Compound, Symmetry, Case, Functional, Result
Ba2H3I, P-3m1, calculated at 300 K, DFT (r2SCAN), frequency ω at which the normalized cumulative κ_L of 100 nm grains reaches 50% 53 cm-1; frequency ω at which the normalized cumulative κ_L of 100 nm grains reaches 90% 88 cm-1
SrTaF7, P21/m, -, DFT (r2SCAN), mean on-site interatomic force constant (IFC) for Sr 97 N/m; mean on-site interatomic force constant (IFC) for Ta 736 N/m; mean on-site interatomic force constant (IFC) for F 150 N/m
tetragonal CsPb2Cl5, I4/mcm, -, r2SCAN+rVV10, formation energy -1.71 eV per atom
C2H8B2F6LiNO, Cmcm, -, r2SCAN+rVV10, lithium phonon band centre 364 cm-1; boron phonon band centre 902 cm-1; carbon phonon band centre 762 cm-1; oxygen phonon band centre 410 cm-1; nitrogen phonon band centre 834 cm-1; hydrogen phonon band centre 1683 cm-1
ZnSnO2, C2/m, electrons, r2SCAN + SOC, thermoelectric power at 600 K and a carrier density of 1e+18 cm⁻³ -571 μV K⁻¹; thermoelectric power at 600 K and a carrier density of 1e+19 cm⁻³ -374 μV K⁻¹; thermoelectric power at 600 K and a carrier density of 1e+20 cm⁻³ -187 μV K⁻¹; thermoelectric power at 600 K and a carrier density of 1e+21 cm⁻³ -50 μV K⁻¹
DyIr2Si2, I4/mmm, -, DFT (r2SCAN), a-axis plasma energy 3.9 eV; c-axis plasma frequency 5.5 eV
MnFe2Sn3, Cmmm, -, DFT (r2SCAN), mean on-site interatomic force constant (IFC) for Mn 143 N/m; mean on-site interatomic force constant (IFC) for Fe 128 N/m; mean on-site interatomic force constant (IFC) for Sn 121 N/m
InCl3, C2/m, mobile electrons, HSE06 + SOC, thermoelectric power at 600 K and a carrier density of 1e+18 cm⁻³ -500 μV K⁻¹; thermoelectric power at 600 K and a carrier density of 1e+19 cm⁻³ -305 μV K⁻¹; thermoelectric power at 600 K and a carrier density of 1e+20 cm⁻³ -133 μV K⁻¹; thermoelectric power at 600 K and a carrier density of 1e+21 cm⁻³ -66 μV K⁻¹